Calculations on La5YP2As4 in C2/m with HSE yield a computed band-gap energy of 0.00 eV.
With optB88-vdW, we obtain for CaPdIn4 in Cmcm a computed band-gap energy of 0.00 eV.